{"compound": "SrSnWO6", "space_group": "P312", "method": "PET-OMat-S (machine-learned potential)", "C44 [GPa]": 31.05, "polycrystalline Poisson's ratio ν (Hill average)": 0.306, "polycrystalline longitudinal elastic wave velocity vl [km/s]": 4.843, "polycrystalline shear wave velocity [km/s]": 2.562, "Debye temperature ΘD from the average sound velocity [K]": 344.6}
{"compound": "RbGaO2", "space_group": "I-42d", "method": "MACE-MPA-0 (machine-learned potential)", "remark": "without LO-TO splitting", "highest optical phonon frequency at Γ [cm-1]": 727}
{"compound": "zincblende Si0.5Ge0.5", "space_group": "F-43m", "system": "+1.5% uniaxial strain along [110]", "method": "HSE", "calculated lowest direct band-gap energy E_dir [eV]": 2.298, "strain energy Es [meV/atom]": 2.322, "uniaxial stress σ (positive in tension) [GPa]": 2.302}
{"compound": "La6CuAuGa4", "space_group": "I4/mmm", "method": "GGA-PBEsol", "calculated band-gap energy [eV]": 0.0}